spin-polarized r2SCAN+rVV10 on geometries relaxed without spin predicts that a wurtzite-phase Al0.67Sc0.33N(0001) layer between two platinum (111) contacts held at the same potential (8 cation planes thick, ordered alloy with zigzag chains of the rarer cation, fcc Pt strained to fit the film, abrupt single-domain model, with 1/3 N removed for each outermost cation at its top interface, at the top electrode) (remark: the same calculation in r2SCAN+rVV10 missed its lab check; includes any change in the interface's bonding) has a ferroelectric modulation of the electron barrier height (polarisation away from minus towards the electrode) of 1.31 eV. DFT (r2SCAN) gives an O atom (neighbours Zn at 1.88 Å (which has 3 O), Zn at 1.94 Å (4 O), In at 2.12 Å (4 O); 2.99 Å from the defect) at an O vacancy (charge +1; the missing O was bonded to 3 In; nearest metals In at 2.2 Å, In at 2.3 Å, In at 3.0 Å, Zn at 3.2 Å and In at 3.7 Å) in a-InGaZnO4 at a low density of 4.75 g/cm³ (remark: not checked against measurements; a learned potential made the glass; this form is never the stable one in HSE06) an isotropic component of the ¹⁷O hyperfine tensor of -75.7 MHz, an oxygen-17 principal hyperfine parameter A of smallest magnitude of -68.7 MHz, a ¹⁷O hyperfine principal value (intermediate in magnitude) of -68.8 MHz and a largest-magnitude principal value of the ¹⁷O hyperfine tensor of -89.6 MHz. r2SCAN + T-matrix and Boltzmann transport gives the Cr_{Ga} defect in monoclinic gallia (Ga(oct) site, charge-neutral, spin S = 3/2, N_def = 1×10²⁶ m⁻³) (remark: this method missed its lab check; leaves out scattering by the defect's spin or reorientation; the longest shear waves are probably too slow) an average phonon-defect scattering rate at 1 THz of 0.032 ns⁻¹. a mean-field microkinetic model on r2SCAN+rVV10//rev-vdW-DF2 (worse than guessing on published processes) predicts that Rh growth on Rh(111) by thermal ALD with alternating Rh(cod)(acac) and O2 exposures (doses: 10 Pa for 2 s then 100 Pa for 10 s, with 5 s purges, acac: acetylacetonate, cod: 1,5-cyclooctadiene) (remark: this model missed its lab check; the model has no sink for the precursor's carbon, so any that stays limits growth; the slab's lower magnetic state isn't used; self-limited growth, with solid C favoured) has a net GPC (Rh, 200 °C) of 1.0 atoms/nm². CCSD(T)//ωB97X-D3(BJ) gives the gas-phase dissociative electron attachment e⁻ + SiMe(OMe)2 → Si(OMe)2 + CH3⁻ (remark: not checked against measurements) a thermodynamic threshold energy at 0 K of 1.60 eV. RPBE ΔSCF on r2SCAN+rVV10 geometries predicts that an S atom (bonded to C, and to Ru and Al of the surface) of intact adsorbed COS on clean RuAl(110) slab (surface coverage 1.00 nm⁻²) (remark: not checked against measurements; at best metastable, as a reacted form is lower) has a S 2p3/2 binding energy shift relative to S bonded to C in gas-phase COS (work function of the adsorbate-free surface added) of -4.25 eV. HSE06 on r2SCAN geometries gives the Frank partial of vacancy type in C (Fd-3m) (Burgers vector 1/3⟨111⟩, line along ⟨110⟩, fault plane (111), lowest core structure found, dipole array with cores 11 Å apart) (remark: not checked against measurements; a split core, whose energy depends on the cell) an E_core + E_el + E_SF per unit length of dislocation of 3.537 eV/Å. DD-PBE0 on HSE06 geometries predicts that the B_{Al} defect in AlN (aluminum nitride) (charge +1, spin 1/2, about Cs symmetry, nucleus: B with 3 N at 1.53 Å, part of the defect, 2.7 Å from the atom with the most spin) has a ¹¹B Fermi contact term A_iso of -0.27 MHz, a b(¹¹B) (A∥ = a + 2b) of 0.74 MHz, an e²qQ/h for ¹¹B of 3.72 MHz and a Voronoi atomic spin population ρ of 0.001 electrons. optB88-vdW on rev-vdW-DF2 geometries predicts that an ordered monolayer of the thiol C12H23F3S (R-SH → RS* + ½ H2, R = 12,12,12-trifluorododecyl) on clean copper (111) surface (3.04 molecules/nm², 1 per cell) (remark: not checked against measurements; without the metal adatoms that real thiolates bind) has an average reaction energy per adsorbate (uncoated surface and gas as reference, negative = favourable) of -2.54 eV. r2SCAN with semicore states gives an In atom (bonded to 5 O at 2.05 to 2.20 Å) in amorphous oxide of In and Zn in the atomic ratio 2:1 (pristine structure from quench run 1) (remark: such values missed their lab check, which had only other elements; a learned potential made the glass) a ¹¹⁵In NMR quadrupolar coupling parameter C_Q of -230 MHz. r2SCAN+rVV10 predicts that SrTiO3 (perovskite, 8 f.u. cell, 3 Sn in place of Ti) (one SQS supercell relaxed to zero stress, P1 symmetry) (remark: not checked against measurements) has an avg. bond distance for Sr of 2.724 Å, a shortest bond distance involving strontium of 2.506 Å, an effective co-ordination number of strontium of 10.4, a max. Sr displacement from ideal site of 0.12 Å, an avg. bond distance for Sn of 2.037 Å and a shortest bond distance involving tin of 2.014 Å. r2SCAN with a full core hole gives a hydroxyl's O at interstitial H (charge +1) in amorphous In-Ga-Zn-O (In:Ga:Zn = 3:1:2) (remark: such values missed their lab check; a learned potential made the glass; some sites include a lasting rearrangement of the glass) a site-averaged O K-edge XANES onset energy (16 sites, 0.25 Mb cross-section criterion, 1 eV broadening, energy scale aligned with the measured ZnO peak) of 533.44 eV, a 16-site minimum of the O K-shell photoabsorption threshold E_th (0.25 Mb crossing, 1 eV smearing, calibrated to the experimental ZnO peak position) of 532.97 eV, an upper end of the range of oxygen K-edge onsets across 16 sites (defined at 0.25 Mb, 1 eV spectral broadening, energy axis calibrated with the measured ZnO peak) of 534.11 eV, a standard deviation (1σ) of the O K-edge absorption onset over 16 sites of 0.34 eV, a mean O K-edge absorption threshold energy over the 6 sites coordinated to 2 In and 1 Zn (defined at 0.25 Mb, 1 eV broadening, energy axis calibrated on the measured ZnO peak) of 533.35 eV and an O K-edge XAS onset energy averaged over the 3 sites coordinated by 3 In (at a cross section of 0.25 Mb, broadened by 1 eV, aligned to the experimental ZnO peak) of 533.23 eV. PBEsol (partly with r2SCAN force constants) + T-matrix and Boltzmann transport predicts that the Fe_{Si} defect in Si (silicon) (charge state -1, 1 unpaired electron, free-carrier scattering neglected) (remark: the same calculation in r2SCAN missed its lab check on dopants that give free carriers; leaves out scattering by the defect's spin or reorientation; rough, as it's largely extrapolated to long waves; rough, as its electronic state depends on the k-points) has a phonon thermal conductivity at 300 K and a defect density of 1 × 10²¹ cm⁻³ of 11.7 W m⁻¹ K⁻¹. DFT (LDA) gives rutile TiO2 ((111) film at -3% biaxial strain, space group Cm, the ideal rutile cell's axes a ≤ b) (remark: not checked against measurements; functionals disagree on how polar it is; the cell is polar, so this may be a frozen ferroelectric's response; undoped rutile TiO2 comes out much too soft) a P_ionic from formal oxidation states of 4.4 μC/cm2. r2SCAN+rVV10//rev-vdW-DF2 gives the reaction Ir(CH2CHCH2)3* + O* → Ir(CH2CHCH2)2(CH2CCH2)* + OH* on Ir(211) (remark: this method puts whole depositions too far uphill) a reaction energy with each species adsorbed separately of -0.53 eV. ωB97M-V//ωB97X-D3(BJ) gives the electron-induced ion-pair dissociation of gaseous CoF(CO)2 into CO⁺ and CoF(CO)⁻ (remark: not checked against measurements; unsure, as CCSD(T) disagrees; spin-contaminated) a thermodynamic threshold energy at 0 K of 13.55 eV. optB88-vdW//rev-vdW-DF2 predicts that the reaction Ru(EtCp)* → Ru* + (EtCp)* on Ru(10-15) (remark: this method puts whole depositions too far uphill) has a reaction energy with each species adsorbed separately of 0.40 eV. r2SCAN-D4//ωB97X-D3(BJ) predicts that gaseous ZnO (name: zinc monoxide) (remark: not checked against measurements; not a one-electron transition, so may not be a spectrum's first strong band; the neutral has a lower form) has a vertical ionization energy of 9.12 eV. r2SCAN on r2SCAN+rVV10 geometries gives a surface O atom (bonded to 3 Al, and to Al of the adsorbate; level with the adsorbate-free surface's top heavy atom; one of 3 alike) beside reacted AlMe3 (split into CH3Al (on O) and 2 × CH3 (on Al)) on bare α-Al2O3(0001) (coverage 0.73 per nm²) (remark: other products may be lower) an O Bader charge (ground state) of -1.70 e, a q_Bader(O) with the core hole (hole charge included) of -0.98 e and a max–min spread in initial-state O 1s chemical shifts among like atoms of 0.24 eV. RPBE//r2SCAN+rVV10 predicts that the reaction H(g) + Cl* → HCl(g) (abstraction by a radical) at a surface Si atom on 4H-SiC(11-20) that is otherwise covered with H (with an H-terminated C neighbour, 1.07 nm² supercell) (remark: r2SCAN+rVV10 missed its lab check on barriers) has an activation barrier relative to the adsorbed state of 0.25 eV, an apparent activation energy (TS relative to the separated reactants) of 0.33 eV, a reverse reaction barrier relative to the adsorbed product state of 0.55 eV and an overall energy barrier including desorption (largest rise from any state to a later one) of 0.33 eV. optB88-vdW//rev-vdW-DF2 gives the reaction MoHCl4* → MoCl4* + H* on Mo(110) (remark: this method puts whole depositions too far uphill) a reaction energy with each species adsorbed separately of -1.13 eV. RPBE//r2SCAN+rVV10 gives the removal of one surface atom as InCl3(g) on initially bare InP(110), after adsorbing 16.3 Cl per nm² (1.47 nm² cell) (remark: not checked against measurements; a rebuilt layer, which a real surface needn't reach; an upper bound) an E_removal (easiest site found, any ligands from the surface) of -0.42 eV. r2SCAN+rVV10//rev-vdW-DF2 predicts that solid Ti(C5H5)Cl3 (molecular crystal, space group P21/m, 2 formula units per primitive cell) (remark: the same calculation in rev-vdW-DF2 missed its lab check on differences between like compounds) has an electronic energy change on sublimation (no vibrational terms) of 91.1 kJ/mol and a subl. enthalpy (298 K) of 85.5 kJ/mol. transition-state theory on r2SCAN+rVV10 gives the reaction [C5H7O2]* + RuCp2 → C5H5* + [C5H7O2]Ru(C5H5) (RuCp2 = bis(cyclopentadienyl)ruthenium) at a full inhibitor layer of acetylacetone (enol) (bound by Hacac + NH2* → C5H7O2* + NH3; 3.4 per nm²), less one molecule per cell, on a-Si3N4 surface bearing 4.3 NH2 groups and 4.3 NH groups per nm² (cell footprint 1.16 nm², gas pressure set to 10 Pa) (remark: not checked against measurements; from a constrained structure, not a true saddle; its edge-sharing tetrahedra may be unusually reactive; one patch of a glass that a learned potential made; the final products' energy is unknown; the slab has a lower form; with estimated vibrations) a log10 of the net rate per site in s⁻¹ at 150 °C, ignoring competing reactions of -60.8, a log10 of the net rate per site in s⁻¹ at 250 °C, ignoring competing reactions of -49.3 and a log10 of the net rate per site in s⁻¹ at 350 °C, ignoring competing reactions of -41.5. r2SCAN+rVV10 predicts that the band of the Si-O stretch of OH bonded to Si (mixed with the motion of the slab's own bonds; 4 modes per cell) at the reacting site before the step O-H* + SiMe2(NMe2)2 → O-SiMe(NMe2)2* + CH4 on amorphous SiO2 surface with 4.1 OH groups per nm² (1.5 nm² supercell) (remark: one small patch, and a learned potential made the glass) has a mean length of the bonds involved in the stretch of 1.619 Å, a Cartesian force constant of the bonded pair projected onto the bond axis of 28.0 eV/Å² and a portion of the band attributable to the stated motion of 62 %. rev-vdW-DF2 predicts that the reaction cyclo[CH2CH2CH2CHCHCH]* → chd* + H* on Si-terminated C49-TiSi2(021) (axes a < c < b) (chd: 1,3-cyclohexadiene) (remark: this method missed its lab check; the surface itself rearranges) has an activation energy (E_a) relative to the adsorbed reactant state of 1.16 eV. DFT (r2SCAN) predicts that CdNi3N (Pm-3m, No. 221) (r²SCAN geometry) has an average carrier speed at the Fermi level of 3.51 ×10⁵ m/s. harmonic transition-state theory on r2SCAN+rVV10//rev-vdW-DF2 predicts that CH3CH2OH(a) → CH3CH2O(a) + H(a) on the Ni(111) facet (remark: the same calculation in rev-vdW-DF2 missed its lab check on barriers) has a log10 k_fwd (s⁻¹) at 200 °C of 5.0, a log10 k_fwd (s⁻¹) at 300 °C of 6.3, a log10 k_fwd (s⁻¹) at 400 °C of 7.3, a log10(k_rev/s⁻¹) at 300 °C, per site at unit coverages of -1.1 and a log10 of the reactive sticking coefficient at 300 °C of -3.0. r2SCAN + T-matrix and Boltzmann transport gives the Hf_{Ga} defect in GaP (gallium(III) phosphide) (1E20 defects/cc, defect charge +1, free-carrier scattering off) (remark: this method missed its lab check on dopants that give free carriers; the defect's scattering is probably a little low) a lattice thermal conductivity at 300 K with defect scattering from force-constant changes only of 46.7 W m⁻¹ K⁻¹. DFT (r2SCAN) predicts that interfacial Sb in the Cu(111)/Si3N4(0001) coincidence interface (beta polymorph of Si3N4) (one solute per 0.50 nm² of interface, lattice-matched at 9:1 surface cells with a 0° twist, mismatch strain of -0.3% and -0.3% taken up by Si3N4) (remark: this method missed its lab check; an idealized interface, with no sites tried inside the Si3N4; the conductor would break within itself first; the fracture surfaces are metastable) has a change in ideal work of separation per segregant atom, Rice-Wang thermodynamic model, segregant on the Cu fracture surface (negative if embrittling) of -1.64 eV and a change in work of separation per area for cleavage that leaves the solute on copper of -0.53 J m⁻². ωB97M-V//ωB97X-D3(BJ) predicts that the electron-induced fragmentation of a free B(NH2) molecule into a singly charged boron cation, neutral NH2 and 2 outgoing electrons (remark: not checked against measurements) has a thermodynamic threshold energy at 0 K of 13.95 eV. CCSD(T)//ωB97X-D3(BJ) gives gaseous CdI2 (name: cadmium diiodide) (remark: not checked against measurements; probably a little low, as the bonds to iodine come out too short) a vertical EA of 0.68 eV and an anion vertical detachment energy of 2.44 eV.